First-principles data

compound	system	functional	remark	gallium-71 quadrupolar coupling C_Q [MHz]
amorphous InGaZnO4 of low density (4.75 g/cm³)	Ga atom (bonded to 4 O at 1.82 to 1.85 Å), defect-free, quenched sample 6	r²SCAN with semicore states	such values missed their lab check; a learned potential made the glass	11.4